| Formula | Symmetry | Theory | Remark | Mixing energy relative to Rb2Ag2TiSe4 and Rb2Na2TiSe4 in the C222 structure [meV atom⁻¹] |
|---|---|---|---|---|
| Rb2NaAgTiSe4 | #21 | r2SCAN+D3(BJ)-ATM | doubtful: the cell and its end members may not have kept one structure | -6.013 |